At the r²SCAN level, WAl4 (Cm, no. 8) shows a mean force-constant self-term for W of 276 N/m and a mean force-constant self-term for Al of 130 N/m. At the r²SCAN level, BaAg2VSeS3 (P1, no. 1) shows a mean force-constant self-term for Ag of 55 N/m, a mean force-constant self-term for Ba of 51 N/m, a mean force-constant self-term for V of 253 N/m, a mean force-constant self-term for Se of 99 N/m and a mean force-constant self-term for S of 107 N/m.